First-principles data

Task: estimate the LAK on r2SCAN geometries result for an O atom (bonded to 1 In and 2 Ga; 3.67 Å from the defect) at an O vacancy holding one H (charge +1; as H on metal; the missing O was bonded to 3 Ga; nearest metals Ga at 2.0 Å, Ga at 2.1 Å, Ga at 2.2 Å, In at 3.5 Å and In at 3.7 Å) in amorphous In-Ga oxide (In:Ga = 1:5) (remark: such values missed their lab check; a learned potential made the glass).
Answer: ¹⁷O C_Q 4.99 MHz

Q: What does r²SCAN give for an O atom (bonded to 1 In and 2 Ga; 3.35 Å from the defect) at an O vacancy holding one H (charge +1; as H on metal; the missing O was bonded to 3 Ga; nearest metals Ga at 1.7 Å, Ga at 1.9 Å, Ga at 2.4 Å, Ga at 3.6 Å and Ga at 3.8 Å) in amorphous In-Ga-Zn-O (In:Ga:Zn = 1:4:1) (remark: such values missed their lab check; a learned potential made the glass)?
A: The ¹⁷O C_Q is 4.44 MHz and the EFG asymmetry parameter η is 0.50.

Task: estimate the r²SCAN result for an O atom (bonded to 2 Ga and 1 Zn; 2.65 Å from the defect) at an O vacancy (charge +2; the missing O was bonded to 1 In and 2 Ga; nearest metals Ga at 1.9 Å, In at 2.0 Å, Ga at 2.2 Å, In at 2.9 Å and Ga at 3.6 Å) in amorphous In-Ga-Zn oxide (In:Ga:Zn = 2:3:1) (remark: such values missed their lab check; a learned potential made the glass; includes a lasting rearrangement of the glass).
Answer: ¹⁷O C_Q 5.60 MHz and EFG asymmetry parameter η 0.81

Q: What does r2SCAN with semicore states give for an O atom (bonded to 3 In and 1 Zn at 2.02 to 2.22 Å) in a-InZnO (In:Zn = 2:1) (defect-free quenched configuration #5) (remark: such values missed their lab check; a learned potential made the glass; the sign means little, as η is near 1)?
A: The ¹⁷O C_Q is 1.71 MHz.

Q: What does HSE06 on r2SCAN geometries give for an O atom (bonded to 4 In; 3.61 Å from the defect) at interstitial H (charge -1; as a hydroxyl; nearest metals Ga at 2.5 Å, In at 2.6 Å, Zn at 2.6 Å, Zn at 3.0 Å and In at 3.1 Å) in amorphous In-Ga-Zn oxide (In:Ga:Zn = 3:2:1) (remark: such values missed their lab check; a learned potential made the glass; it may ionize in a larger cell; metals trap two of the electrons, and in HSE06 such forms are almost never as stable as charge +1; includes a lasting rearrangement of the glass)?
A: The ¹⁷O C_Q is -1.46 MHz.

Task: estimate the HSE06 on r2SCAN geometries result for an O atom (bonded to 3 In and 1 Zn; 3.22 Å from the defect) at an O vacancy (charge +2; the missing O was bonded to 2 In, 1 Ga and 1 Zn; nearest metals Ga at 1.6 Å, Zn at 1.9 Å, In at 2.5 Å, In at 2.7 Å and In at 3.3 Å) in amorphous In-Ga-Zn oxide (In:Ga:Zn = 2:1:2) (remark: such values missed their lab check; a learned potential made the glass; includes a lasting rearrangement of the glass).
Answer: ¹⁷O C_Q -2.46 MHz

Task: estimate the r²SCAN result for an O atom (bonded to 1 In and 2 Ga; 3.69 Å from the defect) at an O vacancy (charge 0; the missing O was bonded to 2 In and 1 Ga; nearest metals Ga at 1.6 Å, In at 2.0 Å, In at 2.6 Å, In at 3.1 Å and In at 3.4 Å) in a-InGaO (In:Ga = 2:1) (remark: such values missed their lab check; a learned potential made the glass).
Answer: ¹⁷O C_Q -3.67 MHz and EFG asymmetry parameter η 0.54

Q: What does LAK on r2SCAN geometries give for an O atom (bonded to 3 Ga at 1.88 to 1.95 Å) in amorphous In-Ga oxide (In:Ga = 1:2) (defect-free, quenched sample 3) (remark: such values missed their lab check; a learned potential made the glass)?
A: The ¹⁷O C_Q is 5.90 MHz.

Q: What does r²SCAN give for an O atom (bonded to 3 Ga; 2.23 Å from the defect) at interstitial H (charge -1; as H on metal; nearest metals Ga at 1.5 Å, Ga at 2.6 Å, Ga at 2.6 Å, Ga at 2.7 Å and Ga at 3.4 Å) in non-crystalline Ga₂O₃ (remark: such values missed their lab check; a learned potential made the glass; usually not the lowest form at this charge)?
A: The ¹⁷O C_Q is 4.93 MHz and the EFG asymmetry parameter η is 0.76.

Task: estimate the LAK on r2SCAN geometries result for an O atom (bonded to 1 In and 3 Zn at 1.95 to 2.18 Å) in a-InZnO (In:Zn = 1:2) (defect-free quenched configuration #5) (remark: such values missed their lab check; a learned potential made the glass).
Answer: ¹⁷O C_Q 1.99 MHz

Task: estimate the HSE06 on r2SCAN geometries result for an O atom (bonded to 3 Ga; to 2 Ga and 1 Zn without the defect; 1.93 Å from the defect) at an O vacancy (charge 0; the missing O was bonded to 3 Ga; nearest metals Ga at 1.5 Å, Ga at 1.9 Å, Ga at 2.2 Å, Ga at 3.1 Å and Zn at 3.4 Å) in a-GaZnO (Ga:Zn = 2:1) (remark: such values missed their lab check; a learned potential made the glass; includes a lasting rearrangement of the glass).
Answer: ¹⁷O C_Q 5.60 MHz

Task: estimate the r²SCAN result for an O atom (bonded to 2 Ga and 1 Zn; 3.25 Å from the defect) at interstitial H (charge -1; as a hydroxyl; nearest metals Zn at 2.2 Å, Zn at 2.3 Å, Zn at 2.4 Å, Zn at 2.5 Å and Zn at 2.8 Å) in a-GaZnO (Ga:Zn = 1:1) (remark: such values missed their lab check; a learned potential made the glass; metals trap two of the electrons; includes a lasting rearrangement of the glass).
Answer: ¹⁷O C_Q 5.90 MHz and EFG asymmetry parameter η 0.30

Q: What does r2SCAN with semicore states give for an O atom (bonded to 1 Ga and 2 Zn at 1.79 to 1.97 Å) in a-GaZnO (Ga:Zn = 1:2) (defect-free quenched configuration #5) (remark: such values missed their lab check; a learned potential made the glass)?
A: The ¹⁷O C_Q is 5.53 MHz.

Task: estimate the r²SCAN result for an O atom (bonded to 1 In, 1 Ga and 1 Zn; 3.08 Å from the defect) at an O vacancy with one H 4.2 Å away (charge -1; as H on metal; the missing O was bonded to 2 In, 1 Ga and 1 Zn; the metals nearest to the vacant site are In at 1.6 Å, In at 2.0 Å, Zn at 2.2 Å, Ga at 3.3 Å and Ga at 3.4 Å) in non-crystalline InGaZnO₄ (remark: such values missed their lab check; a learned potential made the glass; metals trap two of the electrons, and in HSE06 such forms are almost never as stable as charge +1).
Answer: ¹⁷O C_Q 4.74 MHz and EFG asymmetry parameter η 0.35

Task: estimate the r²SCAN result for an O atom (bonded to 1 In and 2 Ga; 3.40 Å from the defect) at an O vacancy (charge 0; the missing O was bonded to 1 In, 2 Ga and 1 Zn; nearest metals In at 1.6 Å, Ga at 2.0 Å, Zn at 2.1 Å, Ga at 2.2 Å and Zn at 3.6 Å) in amorphous In-Ga-Zn-O (In:Ga:Zn = 1:3:2) (remark: such values missed their lab check; a learned potential made the glass).
Answer: ¹⁷O C_Q 4.81 MHz and EFG asymmetry parameter η 0.33

Task: estimate the r²SCAN result for an O atom (bonded to 3 Ga; 2.89 Å from the defect) at an O vacancy (charge 0; the missing O was bonded to 3 Ga; nearest metals Ga at 1.5 Å, Ga at 1.6 Å, Ga at 2.1 Å, Ga at 3.6 Å and Ga at 3.7 Å) in a-GaZnO (Ga:Zn = 5:1) (remark: such values missed their lab check; a learned potential made the glass).
Answer: ¹⁷O C_Q 5.07 MHz and EFG asymmetry parameter η 0.59